Computed values

When a neutral vacancy on the Mn sublattice (V_Mn) in Hf2MnCo3 [R-3m, #166] (24 atoms per supercell) is calculated with DFT-PBEsol, the electronic DOS in a window of about ±0.4 eV centered on the Fermi energy is 1.123 states/eV per atom, the spin polarization near EF is 1.97 %, the net spin magnetic moment per cell is 6.751 Bohr magnetons and the largest on-site spin moment is 1.738 Bohr magnetons.
We ran BLYP on B at the C position (B_C) in TaMoCN [P-3m1, #164] (sublattice concentration 1/8) (remark: doubtful: it includes the strain energy of another functional's geometry) and found that its energy of substitution is 0.49 eV.